Task: estimate the DFT-r2SCAN result for a Si dangling bond (backed by two Si and one Ge, a model of the Pb1 centre) near the interface of SiO₂ on Si₀.₇₅Ge₀.₂₅(001) strained to the silicon lattice (1.0 Å into the Si0.75Ge0.25 from interface 1, total charge 0, reaction: Si• + H2S → Si-SH + H) (remark: one path at one site in one model; an end point may not be fully relaxed; the end is hardly a minimum; not checked against measurements).
Answer: reverse barrier 0.01 eV and reaction energy (final less initial state) 1.72 eV